Crystal	Symmetry	Case	Functional	Result
Sn2Ag5Au5	C2/m	Cd replacing Au (CdAu) (next to 7 Ag, 3 Au and 2 Sn), substituted fraction x = 1/15	r2SCAN	density of electronic states g(E) within roughly 0.4 eV on either side of the Fermi level 0.265 states/eV per atom
AlPd8	I4/mmm	-	LDA	density of electronic states g(E) within roughly 0.4 eV on either side of the Fermi level 1.053 states/eV per atom
NiAs-type TiSe	P63/mmc	Hf substituting for Ti, 1 in 18	BEEF-vdW	density of electronic states g(E) within roughly 0.4 eV on either side of the Fermi level 0.709 states/eV per atom
Zr2Hf3CN4	I4mm	-	PBEsol	density of electronic states g(E) within roughly 0.4 eV on either side of the Fermi level 0.267 states/eV per atom
AgCrY2C	P4/mmm	Lu replacing Y (LuY), substituted fraction x = 1/12	r2SCAN+rVV10	density of electronic states g(E) within roughly 0.4 eV on either side of the Fermi level 0.414 states/eV per atom; spin polarization near the Fermi level -4.71 %; cell spin magnetic moment 15.21 μB; largest local magnetic moment (spin contribution) 2.462 μB
Sr8Cu7Pd	Amm2	close pair	HSE06	density of electronic states g(E) within roughly 0.4 eV on either side of the Fermi level 0.487 states/eV per atom
Mg4Sb2N	I4/mmm	-	vdW-DF3-opt2	density of electronic states g(E) within roughly 0.4 eV on either side of the Fermi level 0.393 states/eV per atom
CuAu5Mg4	P4/mmm	Li replacing Mg (LiMg) (8-fold site), substituted fraction x = 1/16	PBEsol	density of electronic states g(E) within roughly 0.4 eV on either side of the Fermi level 0.270 states/eV per atom